RPBE//rev-vdW-DF2 gives hydrogen loss from adsorbed CH<sub>3</sub>OH (CH<sub>3</sub>OH* → CH<sub>3</sub>O* + H*) on the Ir(211) slab carrying 1.6 preadsorbed C5H4Me groups per nm² (simulation cell of 1.82 nm² in the surface plane) (remark: the clean surface's cell may differ in width) a change in apparent activation energy relative to the clean surface, both measured from the gas phase of 0.06 eV.